When Zr3HfCN3 (space group Amm2) (on the lattice of Zr3NbCN3) is calculated with HSE (remark: doubtful: the k-mesh, or the interpolation on it, may be too coarse), the electronic DOS in a window of about ±0.2 eV centered on the Fermi energy is 0.240 states/eV per atom.